Calculated properties

Q: What does LAK ΔSCF on r2SCAN geometries give for a Zn atom (with a share of the trapped electrons; neighbours O at 1.92, 1.99 and 2.13 Å; nearest metal Zn at 2.39 Å; 1.83 Å from the defect) at an O vacancy with one H 3.9 Å away (charge -1; as H on metal; the missing O was bonded to 1 In and 3 Zn; the metals nearest to the vacant site are Zn at 1.5 Å, Zn at 1.7 Å, Zn at 1.8 Å, Zn at 2.6 Å and Zn at 2.9 Å) in amorphous ternary oxide containing indium and zinc in a mole ratio of 1 to 3 (remark: not checked against measurements; a learned potential made the glass; metals trap two of the electrons, and in HSE06 such forms are almost never as stable as charge +1; without the cell's charged background, about 0.2 eV higher per unit of positive charge)?
A: The Zn 2p core-level shift (CLS) from the mean Zn binding energy in the pristine film is 0.29 eV.

Task: estimate the HSE06 ΔSCF on r2SCAN geometries result for a Zn atom (with a share of the trapped electrons; neighbours O at 2.00, 2.18 and 2.19 Å; nearest metal Ga at 2.52 Å; 1.5 Å from the defect) at an O vacancy (charge 0; the missing O was bonded to 2 Ga and 1 Zn; nearest metals Zn at 1.5 Å, Ga at 1.9 Å, Ga at 2.4 Å, Zn at 3.2 Å and Zn at 3.4 Å) in amorphous ternary oxide containing gallium and zinc in a mole ratio of 1 to 2 (remark: not checked against measurements; a learned potential made the glass).
Answer: Zn 2p core-level shift (CLS) from the mean Zn binding energy in the pristine film 0.49 eV

Q: What does HSE06 ΔSCF on r2SCAN geometries give for a Zn atom (with a share of the trapped electrons; neighbours O at 1.96, 1.98 and 2.23 Å; nearest metal Zn at 2.42 Å; 2.22 Å from the defect) at interstitial H (charge -1; as a hydroxyl; nearest metals Zn at 2.2 Å, Zn at 2.3 Å, Zn at 2.3 Å, Zn at 2.4 Å and Zn at 2.5 Å) in amorphous ternary oxide containing gallium and zinc in a mole ratio of 1 to 5 (remark: not checked against measurements; a learned potential made the glass; it may ionize in a larger cell; metals trap two of the electrons, and in HSE06 such forms are almost never as stable as charge +1; without the cell's charged background, about 0.2 eV higher per unit of positive charge)?
A: The Zn 2p core-level shift (CLS) from the mean Zn binding energy in the pristine film is -0.20 eV.

Task: estimate the r2SCAN ΔSCF on HSE06 geometries result for a Zn atom (bonded to 4 O at 1.84 to 2.13 Å; 5.4 Å from the defect's centre; 1.7 Å into the amorphous InGaZnO4 from the interface) at an O vacancy with added H (charge +3; 0.3 Å into the amorphous InGaZnO4 from the interface) in a stack of a-SiO₂ on a-InGaZnO₄ (model 2) (remark: atoms' shifts narrowly missed their lab check; one small model of the interface; includes a wider rearrangement of the stack; atoms move off their sites; the passivant doesn't stay bonded at the defect).
Answer: defect-induced shift in the Zn 2p binding energy of the same atom 0.78 eV

Q: What does r2SCAN ΔSCF give for a Zn atom (neighbours O at 1.99, 1.99 and 2.02 Å; H at 1.66 Å; nearest metal Zn at 2.66 Å; 1.66 Å from the defect) at an O vacancy holding one H (charge -1; as H on metal; the missing O was bonded to 2 Ga and 1 Zn; nearest metals Ga at 1.5 Å, Ga at 1.7 Å, Zn at 2.1 Å, Zn at 3.2 Å and Zn at 3.4 Å) in amorphous indium gallium zinc oxide with an atomic ratio of In:Ga:Zn = 1:1:2 (remark: not checked against measurements; a learned potential made the glass; metals trap two of the electrons, and in HSE06 such forms are almost never as stable as charge +1; without the cell's charged background, about 0.2 eV higher per unit of positive charge)?
A: The Zn 2p core-level shift (CLS) from the mean Zn binding energy in the pristine film is 0.13 eV.

Q: What does LAK ΔSCF on r2SCAN geometries give for a Zn atom (with a share of the trapped electrons; neighbours O at 1.94, 2.05 and 2.31 Å; nearest metal Ga at 2.49 Å; 3.03 Å from the defect) at interstitial H (charge -1; as a hydroxyl; nearest metals Ga at 2.4 Å, Ga at 2.5 Å, Ga at 2.5 Å, Ga at 2.6 Å and Zn at 2.6 Å) in amorphous ternary oxide containing gallium and zinc in a mole ratio of 5 to 1 (remark: not checked against measurements; a learned potential made the glass; metals trap two of the electrons; includes a lasting rearrangement of the glass; without the cell's charged background, about 0.2 eV higher per unit of positive charge)?
A: The Zn 2p core-level shift (CLS) from the mean Zn binding energy in the pristine film is -0.09 eV.

Task: estimate the HSE06 ΔSCF on r2SCAN geometries result for a metal with a share of the trapped electrons at an O vacancy (charge 0) in amorphous Ga-Zn oxide (Ga:Zn = 1:1) (remark: not checked against measurements; a learned potential made the glass; some sites include a lasting rearrangement of the glass).
Answer: maximum ΔE_B(Zn 2p) over 21 Zn-occupied sites, referenced to the mean for Zn in the defect-free film 0.73 eV, Zn 2p binding energy shift scatter (1σ, 21 sites where the selected atom is Zn) 0.30 eV, average Zn 2p chemical shift for zinc bonded to 2 O (5 sites, relative to the mean zinc binding energy in the defect-free film) 0.32 eV and average Zn 2p chemical shift for zinc bonded to 3 O (16 sites, relative to the mean zinc binding energy in the defect-free film) 0.04 eV

Task: estimate the LAK ΔSCF on r2SCAN geometries result for a Zn atom (neighbours O at 1.90, 1.97, 2.01 and 2.15 Å; nearest metal Zn at 2.70 Å; 2.72 Å from the defect) at an O vacancy (charge +2; the missing O was bonded to 4 Zn; nearest metals Zn at 1.7 Å, Zn at 2.4 Å, Zn at 2.7 Å, Zn at 2.9 Å and In at 3.1 Å) in amorphous ternary oxide containing indium and zinc in a mole ratio of 1 to 5 (remark: not checked against measurements; a learned potential made the glass; includes a lasting rearrangement of the glass; without the cell's charged background, about 0.2 eV higher per unit of positive charge).
Answer: Zn 2p core-level shift (CLS) from the mean Zn binding energy in the pristine film 0.71 eV